At the HSE06@PBE level, TlAlO<sub>2</sub> (space group Fd-3m) shows a calculated direct band gap of 3.747 eV. At the HSE06@PBE level, Si2N2O (space group Cmc21) (-1% biaxial strain in the (001) plane) shows a calculated direct band gap of 6.813 eV.